Calculated properties

At the r²SCAN level, Au4CaGe (space group No. 51) shows an unscreened Drude plasma energy of 4.28 eV, a minimum unscreened ħω_p over polarizations of 3.06 eV, a lowest plasmon frequency of 11.39 eV, a LSPR quality factor −ε′/ε″ (λ = 633 nm) of 0.15, a total solar absorptance of an opaque surface of 37 % and a T_lum (film thickness 10 nm) of 25 %. At the r²SCAN+rVV10 level, Cs2Pu3S6 (space group No. 12) shows a μ_0M_s of 0.46 T. At the r²SCAN level, lithium copper pyrophosphate (Li2CuP2O7) (space group No. 15) shows an elastic tensor component C46 of 15.2 GPa. At the HSE level, Pa4PSe2S (space group P2/m) shows a computed band gap of 0.0 eV. According to r²SCAN+rVV10, Ba3GeS5 (space group Pnma) has an elastic tensor component C11 of 70.7 GPa, an elastic tensor component C12 of 27.8 GPa, an elastic tensor component C13 of 23.8 GPa, an elastic tensor component C22 of 97.9 GPa, an elastic tensor component C23 of 33.2 GPa and an elastic tensor component C33 of 68.0 GPa. At the r²SCAN level, BeInPO4 (space group Pna21) shows an electron density-of-states effective mass of 1.4 m_0, a NC (300 K) of 4.3e+19 cm⁻³, an energy of the next conduction band above the lowest one of 0.06 eV, a mh* of 1.3 m_0, a valence-band density-of-states effective mass of 1.3 m_0 and a valence-band effective DOS at 300 K of 3.8e+19 cm⁻³. At the r²SCAN+rVV10 level, C8H11N5O3 (space group No. 2) shows a hole effective mass along a direction 15° from [011] of 4.2 m_0, a hole effective mass along a direction 14° from [1−11] of 12 m_0 and a hole effective mass along a direction 17° from [10−1] of 29 m_0. According to r²SCAN+rVV10, Pm3Rb3Se8Th (space group No. 166) has a heat of formation of -2.0 eV per atom.